crystal  space group  method  result
Cu2MgGeO4  C2/c  DFT (r2SCAN)  electronic contribution to the dielectric constant from r2SCAN 5.25
CeNiGe  I41md  DFT (r2SCAN)  calculated bandgap 0.00 eV
CsTa3SnSb4 (0001)  P6/mmm  r2SCAN+rVV10  workfunction 2.58 eV
strontium metatantalate  P-31m  DFT (r2SCAN)  magnetic moment per atom 0.00 Bohr magnetons per atom